RuAl (CsCl prototype), Σ5 (210)[001] symmetric tilt GB, Cl on Al site (Al-site substitution, d = 2.7 Å from the GB plane, GB area per solute 1.19 nm²) was studied in r²SCAN (remark: not checked against measurements), where its segregation energy from a substitutional site in bulk RuAl (negative if bound) equals -0.64 eV.